{"formula": "Ca3InSn2", "sg": "P4/mmm", "xc": "r2SCAN", "maximum ρλ over the transport axes [×10⁻¹⁶ Ω m²]": 29.1}
{"formula": "C10H8CdCl4N2", "sg": "P21/c", "xc": "r2SCAN+rVV10", "me* (11° from [001]) [m_0]": 3.5, "electron effective mass at 11° from the normal to the bc plane [m_0]": 3.6}
{"formula": "C14H15BrN2O", "sg": "P21", "xc": "r2SCAN+rVV10", "mean atoms-in-molecules (AIM) charge on C [e]": 0.16, "mean atoms-in-molecules (AIM) charge on H [e]": 0.09, "mean atoms-in-molecules (AIM) charge on O [e]": -1.20, "mean atoms-in-molecules (AIM) charge on N [e]": -1.15, "mean atoms-in-molecules (AIM) charge on Br [e]": -0.08}
{"formula": "Pd15PtZn4", "sg": "P4/mmm", "xc": "r2SCAN", "electronic density of states N(EF) with SO coupling [per eV per atom]": 1.17}